C$_9$H$_8$MnO$_8$ in #2 by r2SCAN+rVV10 => net spin moment 0.00 μ_B/atom